{"formula": "ordered ZnS0.5Se0.5", "sg": "P3m1", "xc": "r²SCAN+D3(BJ)", "computed largest energy gap near the Fermi level [eV]": 2.149, "computed HOMO-LUMO energy gap ΔEHL [eV]": 2.149}
{"formula": "Li-Mg compound Li2Mg", "sg": "Cmcm", "case": "(100) surface, 9.8 Å thick film", "xc": "r²SCAN", "WF [eV]": 3.5}
{"formula": "ordered In0.5Ga0.5P0.25As0.75", "sg": "Cm", "xc": "GGA-PBEsol", "a-axis length [Å]": 13.72, "b-axis length [Å]": 4.112, "c [Å]": 7.122, "mass density [g/cm^3]": 5.243, "mean nearest-neighbour distance [Å]": 2.478, "β (conventional cell) [degrees]": 99.98}
{"formula": "TiMoP2 (titanium molybdenum phosphide)", "sg": "Imm2", "case": "(010) surface, 9.8 Å thick film", "xc": "r²SCAN", "mean nearest-neighbour distance [Å]": 2.422, "distance between the top and bottom atomic planes of the slab [Å]": 8.422, "smallest interatomic separation [Å]": 2.354}
{"formula": "ordered Hf0.5Zr0.5Al3", "sg": "Cmcm", "xc": "SCAN", "remark": "doubtful: it includes the strain energy of another functional's geometry", "heat of formation [eV/atom]": -0.5}
{"formula": "TiSiC2", "sg": "P3m1", "xc": "HSEsol", "computed VBM–CBM gap [eV]": 1.7}
{"formula": "CdBiS2Br", "sg": "C2/m", "xc": "LDA", "remark": "doubtful: it includes the strain energy of another functional's geometry", "heat of formation [eV/atom]": -0.7}
{"formula": "Ta-Co compound TaCo2", "sg": "R-3m", "case": "(111) biaxial strain, ε∥ = +1%", "xc": "GGA-PBEsol", "a-axis length [Å]": 4.739, "c [Å]": 11.44}
{"formula": "hexagonal close-packed elemental ruthenium", "case": "neutral O interstitial (O_i), supercell size: 36 atoms, reference: pure elements", "xc": "PW91", "remark": "doubtful: it includes the strain energy of another functional's geometry", "formation energy E_f [eV]": 1.8}
{"formula": "ordered ThSe0.5S2.5", "sg": "Pm", "xc": "r²SCAN+rVV10", "hole eff. mass (directional harmonic avg.) [m_0]": 1.209}
{"formula": "rubidium aluminate", "sg": "Pna21", "case": "(010) surface, 11.9 Å thick film", "xc": "HSE06@PBE", "EA [eV]": 1.5}
{"formula": "Li-Ag-Cd compound Li2AgCd", "sg": "F-43m", "case": "(100) surface, 4.6 Å thick film", "xc": "GGA-PBEsol", "surface energy γ [J m⁻²]": 0.8}
{"formula": "Ba-Mg-Bi compound BaMg2Bi2", "sg": "P-3m1", "case": "Sn substitutional on Bi (Sn_Bi), substitution level 1/12", "xc": "GGA-PBEsol", "a-axis length [Å]": 4.848, "c [Å]": 8.154, "average of the 4 shortest interatomic distances from the doping site [Å]": 2.884, "volume change per atom [%]": -0.313}
{"formula": "ordered Ge0.5Si0.5O2", "sg": "Cmmm", "case": "(010) surface, 12.4 Å thick film", "xc": "rev-vdW-DF2", "remark": "doubtful: it includes the strain energy of another functional's geometry", "surface energy γ [J m⁻²]": 1.3}
{"formula": "ordered Ge1.5Si1.5N4", "sg": "R3", "case": "neutral vacancy on the Ge sublattice (V_Ge), simulation box of 28 atoms", "xc": "GGA-PBE", "mean radial displacement of the defect's first coordination shell (positive outward) [Å]": 0.022, "max. displacement of host atoms [Å]": 0.146}
{"formula": "ordered GaSe0.5S0.5", "sg": "P63mc", "xc": "SevenNet-0+D3(BJ) (machine-learned potential)", "heat of formation [eV/atom]": -0.6}